DFT results

BaAu3Ga4 (P4/mmm) by a learned potential -> height above the crystal of the lowest other structure that a search finds, as a learned potential, and not DFT, relaxes both 26 meV per atom